| Crystal | Symmetry | System | Theory | Remark | Principal ⁷³Ge hyperfine value (smallest in size) [MHz] | Principal ⁷³Ge hyperfine value (middle in size) [MHz] | Principal ⁷³Ge hyperfine value (largest in size) [MHz] |
|---|---|---|---|---|---|---|---|
| diamond-cubic Ge | - | Ti in an interstitial position, at the measured lattice, charge +2, spin 1, about C3v symmetry, nucleus: Ge with 4 Ge at 2.44 to 2.57 Å and 1 Ti at 2.58 Å, 2.58 Å from the atom with the most spin, mean of 3 alike | HSE | the isotropic part lacks core polarization | 7.38 | 7.63 | 7.92 |
| rutile GeO2 | P4_2/mnm | substitutional Ga on the Ge site, charge 0, spin 1/2, about Cs symmetry, nucleus: Ge with 6 O at 1.83 to 1.97 Å, 1.97 Å from the atom with the most spin | HSE | the isotropic part lacks core polarization | 6.51 | 6.91 | 7.48 |
| zincblende GeSi | F-43m | Sn–vacancy defect pair (Sn_Ge–V_Si), an ordered alloy, charge +1, spin 1/2, about Cs symmetry, nucleus: Ge with 3 Si at 2.40 to 2.43 Å, with the most spin | HSE | sensitive to the k-mesh; the isotropic part lacks core polarization | -104 | -104 | -149 |
| wurtzite GaN | P63mc | Ge on Ga's site next to Li on Ga's site, charge 0, spin 1/2, about Cs symmetry, nucleus: Ge with 4 N at 1.83 to 1.89 Å, part of the defect, 5.12 Å from the atom with the most spin | HSE | the isotropic part lacks core polarization | 0.08 | 0.10 | -0.12 |